{"formula": "trigonal Zr2TiO6", "sg": "P-3m1, trigonal", "xc": "SevenNet-0 (machine-learned potential)", "ΔHf [eV per atom]": -3.15}
{"formula": "AlGaSb2", "sg": "P-4m2", "xc": "PBEsol+D3", "remark": "doubtful: it includes the strain energy of another functional's geometry", "ΔHf [eV per atom]": -0.12}